Simulation summary

r2SCAN run on Sr3Au3Al2 [Cmcm, #63] finished: resistivity times mean free path along worst axis = 56.8 ×10⁻¹⁶ Ω m²
r2SCAN run on BaIr2Sn2 [I4/mmm] finished: energy of formation = -0.47 eV per atom
r2SCAN shifted to the HSE06 gap run on SrPrIO6 [P-31c, #163] finished: refractive index at 589 nm (across c) = 1.86, refractive index at 589 nm (along c) = 1.77
r2SCAN run on Y2RuSi [P2_1/m, #11] finished: mean Bader charge (Y) = 1.55 e, mean Bader charge (Ru) = -1.97 e, mean Bader charge (Si) = -1.12 e
r2SCAN run on La8RuIrPd2 [P2/m, #10] finished: energy of formation = -0.49 eV per atom
r2SCAN+rVV10 run on Pb2US4I [C2/m] finished: hole density of states mass = 1.1 m_e, effective density of valence states at 300 K = 2.8e+19 per cm³, distance to the next valence band of its spin = 0.15 eV
r2SCAN+U run on Tl3TiF6 [Immm, #71] finished: electrons per atom (filled shells, Tl 6s) = 1.8, band centre from the valence band top (filled shells, Tl 6s) = -5.26 eV, electrons per atom (filled shells, Tl 6p) = 0.4, band centre from the valence band top (filled shells, Tl 6p) = -5.99 eV, electrons per atom (filled shells, Ti 3d) = 2.0, band centre from the valence band top (filled shells, Ti 3d) = -3.65 eV
r2SCAN+U run on Li2CdFeCl6 [P1, #1] finished: electron density of states mass = 5.3 m_e, effective density of conduction states at 300 K = 3.1e+20 per cm³, distance to the next conduction band of its spin = 0.15 eV, hole mass = 34 m_e, hole density of states mass = 16 m_e, effective density of valence states at 300 K = 1.6e+21 per cm³
r2SCAN+U+rVV10 run on Na3Mn2Cl8 [C2/m, #12] finished: mean Bader basin volume (Na) = 8.8 Å³, mean Bader basin volume (Mn) = 10.6 Å³, mean Bader basin volume (Cl) = 31.2 Å³
r2SCAN+rVV10 run on Ag4Sn3Te8 [R-3m, #166] finished: states at the Fermi level per eV per atom of its element (Ag 4d) = 0.13, states at the Fermi level per eV per atom of its element (Sn 5s) = 0.21, states at the Fermi level per eV per atom of its element (Sn 5p) = 0.027, states at the Fermi level per eV per atom of its element (Te 5s) = 0.007, states at the Fermi level per eV per atom of its element (Te 5p) = 0.46
r2SCAN run on Nb12RuAu3 [Pmmm, #47] finished: field gradient Vzz (Ru) = 0.54 ×10²¹ V/m², field gradient's asymmetry (Ru) = 0.19, quadrupole coupling size (Ru) = 6.03 MHz, highest NQR line (Ru) = 1.80 MHz
r2SCAN run on K3Ac2BiO6 [C2/m, #12] finished: hole mass (at 5° from [10−1]) = 5.0 m_e, hole mass (along b) = 8.8 m_e, hole mass (at 4° from [101]) = 11 m_e
r2SCAN run on Ni3Si [I4/mmm, #139] finished: electrons per atom (filled shells, Ni 3d) = 8.9, band centre from the Fermi level (filled shells, Ni 3d) = -2.24 eV, electrons per atom (filled shells, Si 3p) = 3.1, band centre from the Fermi level (filled shells, Si 3p) = -5.08 eV
r2SCAN run on Ta4W3Mo4 [C2/m, #12] finished: nearest neighbours (W–Mo) = 2.73 Å, nearest neighbours (Ta–W) = 2.74 Å, nearest neighbours (Ta–Mo) = 2.75 Å
r2SCAN run on Mg23Al30 [R-3, #148] finished: mean Bader charge (Mg) = 1.46 e, mean Bader charge (Al) = -1.12 e
r2SCAN+rVV10 shifted to the HSE06 gap run on C14H15N3O4S [P-1] finished: refractive index at long wavelengths = 1.82, electronic permittivity = 3.33, refractive index at 589 nm = 1.90, birefringence at long wavelengths = 0.133, birefringence at 589 nm = 0.157, Abbe number = 13
r2SCAN run on Gd3NbO7 [Pc, #7] finished: log moment slope with log volume = 0.01, hydrostatic bulk modulus = 113 GPa
r2SCAN run on B4C [P1, #1] finished: mean Bader basin volume (B) = 6.0 Å³, mean Bader basin volume (C) = 13.4 Å³
r2SCAN run on Ni12GaSn3 [P4/mmm, #123] finished: magnetisation = 0.084 T, spin polarisation at Fermi level = -54 %
r2SCAN+rVV10 run on CH4N5Cl [Cc, #9] finished: electron mass (at 2° from a) = 1.3 m_e, electron mass (at 2° from the normal to the ab plane) = 42 m_e
r2SCAN run on YNi3Be2 [P6/mmm, #191] finished: plasma frequency = 4.88 eV, rms Fermi velocity = 5.14 ×10⁵ m/s, resistivity times mean free path = 11.4 ×10⁻¹⁶ Ω m², lowest plasma frequency = 3.63 eV, highest plasma frequency = 6.72 eV, resistivity times mean free path along best axis = 6.99 ×10⁻¹⁶ Ω m²
r2SCAN run on perovskite-type LuRh3B finished: plasma frequency = 3.48 eV, rms Fermi velocity = 3.21 ×10⁵ m/s, resistivity times mean free path = 14.2 ×10⁻¹⁶ Ω m², spin polarisation of current = -27 %
r2SCAN run on K2UMoO6(IO3)2 [P2_1/c, #14] finished: nearest neighbours (Mo–O) = 1.72 Å, nearest neighbours (I–O) = 1.79 Å, nearest neighbours (U–O) = 1.79 Å, nearest neighbours (K–O) = 2.69 Å
r2SCAN run on Ba2AuIn3Sn4 [P-4m2, #115] finished: mean Bader basin volume (Ba) = 29.9 Å³, mean Bader basin volume (Au) = 30.3 Å³, mean Bader basin volume (In) = 27.9 Å³, mean Bader basin volume (Sn) = 32.0 Å³
r2SCAN run on CaIr2Al5 [Immm, #71] finished: mean Bader basin volume (Ca) = 14.4 Å³, mean Bader basin volume (Ir) = 39.7 Å³, mean Bader basin volume (Al) = 10.1 Å³
r2SCAN run on ScVFe4 [F-43m, #216] finished: elastic constant (C11) = 205 GPa, elastic constant (C12) = 88.6 GPa, elastic constant (C44) = 89.5 GPa
HSE06 run on NaAgCaF4 [Imma, #74] finished: calculated band gap = 4.47 eV
r2SCAN+rVV10 run on La2InGaTe5 [Cmc2_1, #36] finished: mean Bader charge (La) = 1.72 e, mean Bader charge (In) = 0.54 e, mean Bader charge (Ga) = 0.61 e, mean Bader charge (Te) = -0.92 e
r2SCAN run on NaAuP [C2/m] finished: sunlight absorbed by an opaque piece = 64 %, daylight through a 10 nm film = 42 %, width of hyperbolic range = 0.00 eV, mean interband ε2 from 800 to 2500 nm = 7.4
r2SCAN run on RbLaTa2O7 [P4/mmm, #123] finished: mean Bader basin volume (Rb) = 27.9 Å³, mean Bader basin volume (La) = 17.2 Å³, mean Bader basin volume (Ta) = 9.4 Å³, mean Bader basin volume (O) = 15.0 Å³
r2SCAN run on Sr2Pd2In [Fdd2] finished: interband ε2 (3 eV) = 6.4, interband ε2 (5 eV) = 3.9
r2SCAN run on LuCuSn [P6_3/mmc, #194] finished: electrons per atom (filled shells, Lu 5d) = 2.2, band centre from the Fermi level (filled shells, Lu 5d) = -2.75 eV, electrons per atom (filled shells, Lu 4f) = 14, band centre from the Fermi level (filled shells, Lu 4f) = -5.42 eV, electrons per atom (filled shells, Cu 3d) = 9.7, band centre from the Fermi level (filled shells, Cu 3d) = -3.33 eV